{"compound": "beryllium-doped GaAs with a dopant concentration of 10^19.4 cm⁻³, annealed at 400 °C after growth at 750 °C, an anion share of 0.5 and a hydrogen partial pressure of 10^−1 bar", "method": "HSE (33% exact exchange) defect energies in mass action", "log10 of the p-type carrier density in 1/cm³": 19.40, "solute supersaturation Δμ [eV]": -0.202}
{"compound": "4H-SiC, doped with 10^19.1 cm⁻³ Al, grown at 2100 °C with anion share 1 and 10^−1 bar of hydrogen, annealed at 1200 °C", "method": "HSE06 defect energies in mass action", "remark": "hydrogen from H2 or its compound with the anion, whichever gives it the lower chemical potential", "log10 of the p-type carrier density in 1/cm³": 17.91, "solute supersaturation Δμ [eV]": -0.950}
{"compound": "sodium-doped SnS with a dopant concentration of 10^19.72 cm⁻³, annealed at 250 °C after growth at 550 °C, an anion share of 1 and a hydrogen partial pressure of 10^−2 bar", "method": "VASP (PBEsol with hybrid band edges)", "remark": "hydrogen from H2 or its compound with the anion, whichever gives it the lower chemical potential", "log10 of the p-type carrier density in 1/cm³": 19.76, "log10 of the compensating charge concentration in cm⁻³": 14.12, "solute supersaturation Δμ [eV]": -0.235}
{"compound": "GaAs, doped with 10^17 cm⁻³ Zn, grown at 800 °C with anion share 0", "method": "Our DFT code (r²SCAN)", "log10 of the p-type carrier density in 1/cm³": 17.44, "acceptor ionization energy E_A [eV]": 0.0222, "solute supersaturation Δμ [eV]": -0.970}
{"compound": "10^16.6 cm⁻³ Cd-doped GaSe from growth at 700 °C and anion share 0.9", "method": "Our DFT code (r²SCAN)", "log10 of the p-type carrier density in 1/cm³": 16.44, "log10 of the compensating charge concentration in cm⁻³": 12.49, "log₁₀(solubility/cm⁻³)": 17.44, "solute supersaturation Δμ [eV]": -0.258}
{"compound": "10^20.35 cm⁻³ Nb-doped WS2 from growth at 1100 °C and anion share 0.85", "method": "Our DFT code (r²SCAN)", "log10 of the p-type carrier density in 1/cm³": 20.35, "solute supersaturation Δμ [eV]": -0.382}